First-principles data

InSbF6 in C2/m / r2SCAN + SOC / valence spin splitting 0.00 meV / valence spin splitting coefficient α 0.00 eV Å / conduction spin splitting 0.00 meV / conduction spin splitting coefficient α 0.00 eV Å
Ga2TeSeS in Cc / r2SCAN + SOC / valence spin splitting 56 meV / valence spin splitting coefficient α 0.52 eV Å / conduction spin splitting 0.00 meV / conduction spin splitting coefficient α 0.16 eV Å
K2PbZn2S4 in C2/m / r2SCAN + SOC / valence spin splitting 0.00 meV / valence spin splitting coefficient α 0.00 eV Å / conduction spin splitting 0.00 meV / conduction spin splitting coefficient α 0.00 eV Å
PbTe in Cm / r2SCAN + SOC / valence spin splitting 170 meV / conduction spin splitting 560 meV